Task: estimate the DFT (PBEsol) result for a film with its surfaces parallel to the (0001) planes of Fe (about 10 Å thick, with Cu for the outermost Fe) (remark: doubtful).
Answer: work function 5.08 eV

Task: estimate the RPBE result for the (110) surface of InTe in Fm-3m (20.0 Å film).
Answer: work function 4.21 eV

Task: estimate the DFT (PBE) result for the CsCl-type TiRu (110) surface (6.5 Å film).
Answer: work function 4.57 eV

Experiment gives TiSi2 (Fddd) a work function of 4 eV.
Q: What does rVV10 give for the C49 TiSi2 (001) surface in Cmcm, #63 (5.3 Å film)?
A: The work function is 4.61 eV.

Task: estimate the DFT (PBEsol) result for the CrTa2Si6 (001) surface in C222, #21 (12.9 Å film) (remark: doubtful).
Answer: work function 3.92 eV

Q: What does DFT (PBE) give for the SnMn3 (0001) surface in P63/mmc, #194 (6.4 Å film)?
A: The work function is 4.41 eV.

Task: estimate the DFT-LDA result for the (110) surface of LaNiSi in I41md (7.3 Å film).
Answer: work function 3.64 eV

Task: estimate the DFT (PBE) result for the ordered W0.6Mo0.4 (010) surface in Fmmm, #69 (4.5 Å film).
Answer: work function 4.55 eV

Q: What does rVV10 give for the Bi2Li (010) surface in Cmcm, #63 (22.9 Å film)?
A: The work function is 4.14 eV.

Q: What does rSCAN give for a film with its surfaces parallel to the (110) planes of ZnCu (about 8 Å thick)?
A: The work function is 4.77 eV.

Q: What does DFT (PBE) give for a neutral Cd vacancy defect (v_Cd) in a sheet of Cd2SbPS6 (30-atom cell) (remark: doubtful)?
A: The work function is 6.45 eV.

Task: estimate the DFT-LDA result for the TiSi (010) surface in Cmmm, #65 (8.4 Å film).
Answer: work function 3.89 eV

Experimentally, Co (fcc, Fm-3m) has a work function of 5 eV.
Q: What does WC give for the fcc Co (001) surface (15.8 Å film)?
A: The work function is 4.72 eV.

Task: estimate the DFT-LDA result for the BiMn (11-20) surface in P63/mmc, #194 (6.2 Å film).
Answer: work function 4.39 eV

Q: What does DFT (PBEsol) give for the Ni3Fe2Mn (001) surface in P2/m, #10 (6.1 Å film)?
A: The work function is 5.00 eV.

Q: What does vdW-DF give for the (100) surface of La2Ni2In in P4/mbm (11.3 Å film)?
A: The work function is 2.11 eV.